Simulation summary

optB88-vdW//r2SCAN+rVV10 run on bare Mo(110) slab, MoO2Cl2 adsorbed on a full inhibitor layer of (dimethylamino)trimethylsilane (bound by SiMe3(NMe2) → SiC5H14N* + ½ H2; 2.0 per nm²), surface cell area 1.54 nm² (remark: not checked against measurements) finished: molecular E_ads, negative for exothermic adsorption = -1.73 eV
r2SCAN+rVV10 run on amorphous SiO₂ surface bearing 4.1 OH groups per nm², tetraisopropoxohafnium adsorbed on a full inhibitor layer of bis(dimethylamino)dimethylsilane (bound by SiMe2(NMe2)2 + H* → SiC4H12N* + C2H7N; 2.1 per nm²), surface cell area 1.45 nm² (remark: not checked against measurements; one patch of a glass that a learned potential made; the slab has a lower form) finished: molecular E_ads, negative for exothermic adsorption = -1.13 eV
rev-vdW-DF2//r2SCAN+rVV10 run on amorphous HfO2 with 6.7 OH per nm², HfCl4 adsorbed on a full inhibitor layer of aniline (bound by aniline + OH* → C6H6N* + H2O; 4.2 per nm²), less one molecule per cell,, 1.19 nm² cell (remark: not checked against measurements; it binds more strongly between the inhibitors; one patch of a glass that a learned potential made) finished: molecular E_ads, negative for exothermic adsorption = -0.57 eV
optB88-vdW//r2SCAN+rVV10 run on bare Ru(0001), C6H6 adsorbed, 1.01 nm² cell (remark: not checked against measurements) finished: molecular E_ads, negative for exothermic adsorption = -2.13 eV
rev-vdW-DF2//r2SCAN+rVV10 run on Cu₂O(100) with a bridging OH density of 5.6 nm⁻², as a model of the native oxide on Cu, bis(acetylacetonato)dicarbonylruthenium adsorbed, surface cell area 1.43 nm² (remark: not checked against measurements) finished: molecular E_ads, negative for exothermic adsorption = -0.86 eV
r2SCAN+rVV10 run on bare W(110) slab, MoCl5 adsorbed on a full inhibitor layer of trimethoxy(propyl)silane (bound by Si(nPr)(OMe)3 → SiC5H13O2* + CH2O* + ½ H2; 2.0 per nm²), surface cell area 1.48 nm² (remark: not checked against measurements; the reference layer relaxed to a lower form) finished: molecular E_ads, negative for exothermic adsorption = -2.56 eV
optB88-vdW//r2SCAN+rVV10 run on amorphous WO3 with 4.1 OH per nm² (a model of tungsten's native oxide), MoO2Cl2 adsorbed on a full inhibitor layer of butanethiol (bound by BuSH + OH* → C4H9S* + H2O; 4.1 per nm²), 1.46 nm² cell (remark: not checked against measurements; one patch of a glass that a learned potential made) finished: molecular E_ads, negative for exothermic adsorption = -0.86 eV
rev-vdW-DF2//r2SCAN+rVV10 run on TiN(111) + 1 ML O (next-layer N sites) + 1/3 ML H (on O), MoF6 adsorbed, surface cell area 0.93 nm² (remark: not checked against measurements; includes a rearrangement of the surface) finished: molecular E_ads, negative for exothermic adsorption = -1.44 eV
HSE06-D3(BJ)//r2SCAN+rVV10 run on amorphous Ta₂O₅ surface bearing 4.7 OH groups per nm², H2 adsorbed on a full inhibitor layer of (dimethylamino)trimethylsilane (bound by SiMe3(NMe2) + H* → SiC3H9* + C2H7N; 3.9 per nm²), surface cell area 1.27 nm² (remark: r2SCAN+rVV10 missed its lab check on layers' densities and losses; one patch of a glass that a learned potential made; the slab has a lower form) finished: molecular E_ads, negative for exothermic adsorption = -0.07 eV
HSE06-D3(BJ)//r2SCAN+rVV10 run on amorphous Si3N4 with 4.3 NH2 and 4.3 NH per nm², bis(ethylcyclopentadienyl)ruthenium adsorbed, 1.16 nm² cell (remark: not checked against measurements; crowded by its periodic images; one patch of a glass that a learned potential made; the slab has a lower form) finished: molecular E_ads, negative for exothermic adsorption = -1.05 eV
ωB97M-V//r2SCAN+rVV10 run on Si0.5Ge0.5(100), with OH on each dimer's Si and H on its Ge, on alternate sides of the row, aniline adsorbed, surface cell area 1.22 nm² (remark: not checked against measurements; one random arrangement of the alloy) finished: molecular E_ads, negative for exothermic adsorption = -0.79 eV
ωB97M-V//r2SCAN+rVV10 run on amorphous Al2O3 with 7.2 OH per nm², dicarbonyl(cyclopentadienyl)cobalt adsorbed, 1.11 nm² cell (remark: not checked against measurements; includes a surface proton's move; one patch of a glass that a learned potential made; the slab has a lower form) finished: molecular E_ads, negative for exothermic adsorption = -0.89 eV
optB88-vdW//r2SCAN+rVV10 run on bare Cu(111) slab, TaCl5 adsorbed on a full inhibitor layer of butanethiol (bound by BuSH → C4H9S* + ½ H2; 6.1 per nm²), less one molecule per cell,, surface cell area 1.48 nm² (remark: not checked against measurements) finished: molecular E_ads, negative for exothermic adsorption = -0.91 eV
rev-vdW-DF2//r2SCAN+rVV10 run on Si(100)-(2×1) with one Si–OH and one Si–H per dimer and all Si–OH sites along the same edge of the row, (dimethylamino)trimethylsilane adsorbed, surface cell area 1.18 nm² (remark: not checked against measurements) finished: molecular E_ads, negative for exothermic adsorption = -0.81 eV